{"compound": "gallium sesquisulfide", "space_group": "I4₁md, No. 109", "system": "temperature: 600 K", "method": "r²SCAN+rVV10", "percentage ratio of third-order to harmonic forces under classical thermal sampling": 25, "percentage of the inverse lifetime of heat-carrying phonons due to four-phonon collisions": 27, "percentage of κ_lat carried by phonon coherences": 8}
{"compound": "ordered InAs₀.₅P₀.₅", "space_group": "I4̄2d, No. 122", "system": "temperature: 300 K", "method": "r²SCAN+rVV10", "percentage ratio of third-order to harmonic forces under classical thermal sampling": 18, "percentage of the inverse lifetime of heat-carrying phonons due to four-phonon collisions": 35, "percentage of κ_lat carried by phonon coherences": 1}
{"compound": "Sr3MgPdO6", "space_group": "R-3c", "system": "at 300 K", "method": "DFT-r2SCAN", "percentage ratio of third-order to harmonic forces under classical thermal sampling": 14, "percentage of the inverse lifetime of heat-carrying phonons due to four-phonon collisions": 5, "percentage of κ_lat carried by phonon coherences": 9}
{"compound": "IrNiF₆", "space_group": "R3̄, No. 148", "system": "temperature: 300 K", "method": "r²SCAN+U", "percentage ratio of third-order to harmonic forces under classical thermal sampling": 18, "percentage of the inverse lifetime of heat-carrying phonons due to four-phonon collisions": 8, "percentage of κ_lat carried by phonon coherences": 3}
{"compound": "MnFe(PO4)2", "space_group": "Pmn21", "system": "at 300 K", "method": "r²SCAN+U", "percentage ratio of third-order to harmonic forces under classical thermal sampling": 13, "percentage of the inverse lifetime of heat-carrying phonons due to four-phonon collisions": 10, "percentage of κ_lat carried by phonon coherences": 9}
{"compound": "Ni₂MgO₃", "space_group": "P3̄m1, No. 164", "system": "temperature: 600 K", "method": "r²SCAN+U", "percentage ratio of third-order to harmonic forces under classical thermal sampling": 23, "percentage of the inverse lifetime of heat-carrying phonons due to four-phonon collisions": 11, "percentage of κ_lat carried by phonon coherences": 5}
{"compound": "InSiS₃", "space_group": "P3̄1m, No. 162", "system": "temperature: 300 K", "method": "r²SCAN+rVV10", "percentage ratio of third-order to harmonic forces under classical thermal sampling": 16, "percentage of the inverse lifetime of heat-carrying phonons due to four-phonon collisions": 6, "percentage of κ_lat carried by phonon coherences": 3}
{"compound": "Cu₂Ba₃Rb₂Sb₂S₁₀", "space_group": "C2/m, No. 12", "system": "temperature: 300 K", "method": "r²SCAN+rVV10", "percentage ratio of third-order to harmonic forces under classical thermal sampling": 23, "percentage of the inverse lifetime of heat-carrying phonons due to four-phonon collisions": 21, "percentage of κ_lat carried by phonon coherences": 31}
{"compound": "ordered Ba₀.₅Sr₁.₅Sn", "space_group": "Pmc2₁, No. 26", "system": "temperature: 300 K", "method": "DFT-r2SCAN", "percentage ratio of third-order to harmonic forces under classical thermal sampling": 19, "percentage of the inverse lifetime of heat-carrying phonons due to four-phonon collisions": 10, "percentage of κ_lat carried by phonon coherences": 15}
{"compound": "GaZn₂AgS₄", "space_group": "I4̄2m, No. 121", "system": "temperature: 300 K", "method": "DFT-r2SCAN", "percentage ratio of third-order to harmonic forces under classical thermal sampling": 21, "percentage of the inverse lifetime of heat-carrying phonons due to four-phonon collisions": 24, "percentage of κ_lat carried by phonon coherences": 3}
{"compound": "GaS", "space_group": "R3m", "system": "at 300 K", "method": "r²SCAN+rVV10", "percentage ratio of third-order to harmonic forces under classical thermal sampling": 17, "percentage of the inverse lifetime of heat-carrying phonons due to four-phonon collisions": 11, "percentage of κ_lat carried by phonon coherences": 0.00}
{"compound": "RbPrS2", "space_group": "R-3m", "system": "at 600 K", "method": "r²SCAN+rVV10", "percentage ratio of third-order to harmonic forces under classical thermal sampling": 30, "percentage of the inverse lifetime of heat-carrying phonons due to four-phonon collisions": 17, "percentage of κ_lat carried by phonon coherences": 6}
{"compound": "hafnon (hafnium orthosilicate)", "system": "temperature: 300 K", "method": "DFT-r2SCAN", "percentage ratio of third-order to harmonic forces under classical thermal sampling": 12, "percentage of the inverse lifetime of heat-carrying phonons due to four-phonon collisions": 3, "percentage of κ_lat carried by phonon coherences": 2}
{"compound": "CoCe₂BaS₅", "space_group": "I4/mcm, No. 140", "system": "temperature: 300 K", "method": "DFT-r2SCAN", "percentage ratio of third-order to harmonic forces under classical thermal sampling": 19, "percentage of the inverse lifetime of heat-carrying phonons due to four-phonon collisions": 16, "percentage of κ_lat carried by phonon coherences": 20}
{"compound": "hafnium(IV) fluoride", "space_group": "P2₁/c, No. 14", "system": "temperature: 300 K", "method": "DFT-r2SCAN", "percentage ratio of third-order to harmonic forces under classical thermal sampling": 15, "percentage of the inverse lifetime of heat-carrying phonons due to four-phonon collisions": 5, "percentage of κ_lat carried by phonon coherences": 9}
{"compound": "hafnium disulphide", "space_group": "R3̄m, No. 166", "system": "temperature: 600 K", "method": "r²SCAN+rVV10", "percentage ratio of third-order to harmonic forces under classical thermal sampling": 24, "percentage of the inverse lifetime of heat-carrying phonons due to four-phonon collisions": 13, "percentage of κ_lat carried by phonon coherences": 2}
{"compound": "AgYCaTe₂Se", "space_group": "Cmcm, No. 63", "system": "temperature: 300 K", "method": "r²SCAN+rVV10", "percentage ratio of third-order to harmonic forces under classical thermal sampling": 22, "percentage of the inverse lifetime of heat-carrying phonons due to four-phonon collisions": 11, "percentage of κ_lat carried by phonon coherences": 14}
{"compound": "B₂CS", "space_group": "I4̄2d, No. 122", "system": "temperature: 300 K", "method": "DFT-r2SCAN", "percentage ratio of third-order to harmonic forces under classical thermal sampling": 9, "percentage of the inverse lifetime of heat-carrying phonons due to four-phonon collisions": 1, "percentage of κ_lat carried by phonon coherences": 0.00}
{"compound": "Zn₂MgF₆", "space_group": "P3̄1m, No. 162", "system": "temperature: 300 K", "method": "DFT-r2SCAN", "percentage ratio of third-order to harmonic forces under classical thermal sampling": 20, "percentage of the inverse lifetime of heat-carrying phonons due to four-phonon collisions": 7, "percentage of κ_lat carried by phonon coherences": 8}
{"compound": "cesium thioantimonate(V)", "space_group": "Pnma, No. 62", "system": "temperature: 300 K", "method": "r²SCAN+rVV10", "percentage ratio of third-order to harmonic forces under classical thermal sampling": 23, "percentage of the inverse lifetime of heat-carrying phonons due to four-phonon collisions": 24, "percentage of κ_lat carried by phonon coherences": 44}
{"compound": "CrFeSr₂AsO₃", "space_group": "P4/nmm, No. 129", "system": "temperature: 300 K", "method": "DFT-r2SCAN", "percentage ratio of third-order to harmonic forces under classical thermal sampling": 16, "percentage of the inverse lifetime of heat-carrying phonons due to four-phonon collisions": 7, "percentage of κ_lat carried by phonon coherences": 4}
{"compound": "SrMn₃P₃O₁₂", "space_group": "Imma, No. 74", "system": "temperature: 300 K", "method": "r²SCAN+U", "percentage ratio of third-order to harmonic forces under classical thermal sampling": 14, "percentage of the inverse lifetime of heat-carrying phonons due to four-phonon collisions": 6, "percentage of κ_lat carried by phonon coherences": 12}
{"compound": "Mn₂ZnO₆", "space_group": "P3̄1m, No. 162", "system": "temperature: 600 K", "method": "r²SCAN+U", "percentage ratio of third-order to harmonic forces under classical thermal sampling": 23, "percentage of the inverse lifetime of heat-carrying phonons due to four-phonon collisions": 13, "percentage of κ_lat carried by phonon coherences": 15}
{"compound": "PtGe₂Te₂S₂", "space_group": "C2/m, No. 12", "system": "temperature: 600 K", "method": "r²SCAN+rVV10", "percentage ratio of third-order to harmonic forces under classical thermal sampling": 22, "percentage of the inverse lifetime of heat-carrying phonons due to four-phonon collisions": 11, "percentage of κ_lat carried by phonon coherences": 2}